When HfZrO (P2/m) is calculated with SCAN+rVV10 (remark: doubtful: it includes the strain energy of another functional's geometry), the ΔE_mix vs. Pnnm Zr₂O and Pnnm Hf₂O is 4.919 meV atom⁻¹.